| Formula | Space group | Case | Functional | Result |
|---|---|---|---|---|
| half-Heusler PbPdZr | - | - | DFT-HSE06 | theoretical E$_{g}$^dir 1.394 eV; G$_{Hill}$ 55.50 GPa; polycrystalline Young's modulus (Hill) 144.5 GPa; elastic stiffness constant C$_{11}$ 183.0 GPa; elastic stiffness constant C$_{12}$ 91.01 GPa; elastic stiffness constant C$_{44}$ 62.92 GPa |
| wolframite-type ScTaO4 | P2/c | +2.4% uniaxial strain along [010] | DFT-HSE06 | theoretical E$_{g}$^dir 5.717 eV |
| InAlSi$_{2}$O$_{6}$ | P312 | - | mBJ | theoretical E$_{g}$^dir 2.620 eV |
| C6H8B2Te4 | P-1 | at 0.5 GPa | DSH | theoretical E$_{g}$^dir 2.896 eV |